crystal & symmetry & theory & remark & result \\
\hline
Ag₃AuSe₂ & R32 & r²SCAN & signs depend on the cell's orientation & piezoelectric stress coefficient (e11) 0.21 C/m²; piezoelectric stress coefficient (e14) -0.11 C/m² \\
IrSbSe₄ & C2/m & HSE06 with spin–orbit coupling & - & undoped conductivity over relaxation time (best conducting, 600 K) 0.0018 ×10¹⁸ per Ω m s; undoped conductivity over relaxation time (best conducting, 900 K) 0.067 ×10¹⁸ per Ω m s; undoped conductivity over relaxation time (second, 600 K) 0.00057 ×10¹⁸ per Ω m s; undoped conductivity over relaxation time (second, 900 K) 0.028 ×10¹⁸ per Ω m s; undoped conductivity over relaxation time (third, 600 K) 0.00056 ×10¹⁸ per Ω m s; undoped conductivity over relaxation time (third, 900 K) 0.024 ×10¹⁸ per Ω m s \\